At the HSE06 level, nitrogen substituting for oxygen in amorphous InGaZnO4 generated with a cooling rate of 270 K/ps (on the O site with neighbors Ga (1.87 Å), Ga (1.92 Å), In (2.18 Å) and Zn (2.22 Å) in the pristine host) (remark: a learned potential made the glass; not checked against measurements, and a related check on crystals missed; a single hole may be bound too weakly; one site in one model; may include the glass's own relaxation) shows a transition level ε(+1/0) measured down from the CBM of 0.83 eV, a transition level ε(0/-1) measured down from the CBM of 0.98 eV, a transition level ε(+1/0) measured from the VBM of 1.47 eV and a transition level ε(0/-1) measured from the VBM of 1.33 eV.

According to transition-state theory on RPBE//r2SCAN+rVV10, the etch step (*O)2SiF2 + CF4(g) → (*O)SiF3 + *OCF3 (CF4 breaking the Si-O back bond; once the site has reacted with 1 HF) on OH-terminated SiO2(101) (α-cristobalite, single silanols, 4.9 OH nm⁻²) (1.63 nm² surface cell) (remark: r2SCAN+rVV10 missed its lab check on barriers) has a log10(r/s⁻¹) for barrier crossing per vacant site from the gas at 1 Torr and 25 °C of -62.5, a log10(r/s⁻¹) for barrier crossing per vacant site from the gas at 1 Torr and 250 °C of -35.1 and a log10(r/s⁻¹) for barrier crossing per vacant site from the gas at 1 Torr and 600 °C of -20.3.